Calculated properties

1. reaction SiH3N(CH3)2* → N(CH3)2* + SiH3* on Si-terminated IrSi(011) (axes b < a < c) precovered with 2.5 CH2CHCH2 per nm², 1.57 nm² of surface per periodic cell: harmonic transition-state theory on optB88-vdW//rev-vdW-DF2 (remark: the same calculation in rev-vdW-DF2 missed its lab check on clean surfaces' barriers; the layer rearranges into a higher form than its reference, and a lower one may exist; it may split as it lands; the path may rise further; only an estimate, as no saddle converged; may be too fast, as any rise to the separated fragments isn't counted) log10 k<sub>f</sub>(200 °C) in s⁻¹ 9.8, log10 k<sub>f</sub>(300 °C) in s⁻¹ 10.3, log10 k<sub>f</sub>(400 °C) in s⁻¹ 10.6
2. CaF<sub>2</sub> (space group Fm-3m), La<sub>Ca</sub>–H<sub>i</sub> center, charge 0, C4v symmetry, local vibrational mode: the highest of 2, mainly a stretch of La-H: RPBE at r²SCAN's lattice harmonic wavenumber ν̃ 1096 cm-1
3. interstitial Cu in amorphous NbN, inserted into the largest voids, then relaxed, average over sites: PBEsol on r²SCAN geometries (remark: the same calculation in r2SCAN missed its lab check; a learned potential made the glass; an estimate, as the glass settled further at some sites; the glass settled further at some sites; single hops understate the barrier to diffusion) E<sub>sol</sub> at the saddle point of the easiest hop, referenced to bulk Cu 2.66 eV
4. HfO<sub>2</sub>/SiO<sub>2</sub> (IL)/Si(110), Hf atom (bonded to 6 O at 1.96 to 2.15 Å; 5.2 Å from the defect's centre; 1.3 Å into the amorphous HfO2 from the SiO2/HfO2 interface nearest the channel's lower face) at interstitial H (charge +1; 0.2 Å into the amorphous SiO2 from the SiO2/HfO2 interface nearest the channel's lower face) in a stack: HSE06 (remark: one small model of the interface) hafnium partial atomic charge (IAO scheme, ground state) 1.58 e